Calculated properties

3C-CSi, N_C–B_C pair, 3C polytype, charge +1, spin 1/2, about Cs symmetry, nucleus: Si with 2 C at 1.87 Å, 1 B at 1.91 Å and 1 N at 1.92 Å, 1.91 Å from the atom with the most spin; HSE06 hybrid DFT; net spin on the atom (in its Voronoi cell) 0.001 electrons; net s spin on the atom (in its PAW sphere) -0.003 electrons; net p spin on the atom (in its PAW sphere) -0.006 electrons; net d spin on the atom (in its PAW sphere) 0.006 electrons
amorphous In-Ga-Zn-O (In:Ga:Zn = 1:2:1), O atom (bonded to 1 In, 2 Ga and 1 Zn; 3.65 Å from the defect) at an O vacancy (charge +2; the missing O was bonded to 1 In and 2 Zn; nearest metals Zn at 2.0 Å, In at 2.0 Å, Zn at 2.1 Å, Ga at 3.5 Å and In at 3.7 Å); r2SCAN meta-GGA (remark: such values missed their lab check; a learned potential made the glass; includes a lasting rearrangement of the glass); quadrupole coupling C_Q of ¹⁷O -2.53 MHz; field-gradient asymmetry η 0.85
amorphous-phase Ga2O3, O atom (bonded to 3 Ga at 1.83 to 2.03 Å), pristine, quenched model 5; r2SCAN with semicore states (remark: such values missed their lab check; a learned potential made the glass); quadrupole coupling C_Q of ¹⁷O 4.77 MHz
SiO2/Si(111) stack (structure 2), Si atom (bonded to 1 O at 1.55 Å and 3 Si at 2.36 to 2.41 Å; 1.5 Å from the defect's centre; 0.7 Å into the Si from the interface) at an O dangling bond (backed by one Si) (charge -1; 0.8 Å into the amorphous SiO2 from the interface) in a stack; PBEsol ΔSCF on HSE06 geometries (remark: atoms' shifts narrowly missed their lab check; one small model of the interface; the frozen core made Si's shifts 12% too large in test molecules); core-level Si 2p binding-energy shift (relative to the same atom without the defect) -1.35 eV; initial-state part of the Si 2p shift (relative to the same atom without the defect) -1.44 eV; final-state (screening) part of the Si 2p shift (relative to the same atom without the defect) 0.09 eV